Calculated properties

DFT-LDA gives a 2D sheet of NbSeTe (two layers, parallel, Se over Nb) a calculated band gap of 0.00 eV.

HISS gives Ga2ZnIr2Co2Fe [P4/mmm] (2 + 2 superlattice) a calculated band gap of 0.00 eV.